Computed values

wurtzite-structure AlN containing 16.7 at.% calcium and 16.7 at.% zirconium relative to total cations, film orientation (0001), biaxial strain -2%, one Al32Ca8Zr8N48 SQS, switching path: uniform, via layered hexagonal
functional: HSE06 on r2SCAN+rVV10 geometries
calculated bandgap (at the transition state): 2.43 eV

wurtzite ZnO doped with 33.3% Mn on the cation sites, no applied stress, one SQS realization with cell contents Zn32Mn16O48
functional: r2SCAN+rVV10
remark: the same calculation in HSE06 missed its lab check; an electronic state is unsure; a structure has almost no gap, so the k-mesh may be too coarse
calculated bandgap (counting any defect levels): 0.01 eV